Calculated properties

compound	space group	method	net magnetization [μB/atom]
trigonal CoIr2In3	P-3m1, No. 164	DFT-LDA	0.1
ScCrFe2C	P4/mmm	HSE03	1.2
tetragonal GdAgOSe	P4/nmm, No. 129	PBEsol+U+SOC	1.7
trigonal CoNiAl	P3m1, No. 156	PBEsol+SOC	0.6